DFT results

[ωB97X-D3(BJ)] gaseous Si(OMe)3(dmae), name: (2-dimethylaminoethoxy)trimethoxysilane: Hirshfeld charge on Si = 0.54 e, net Hirshfeld charge per methoxo group = -0.14 e, Hirshfeld charge on the 2-dimethylaminoethoxo ligand = -0.10 e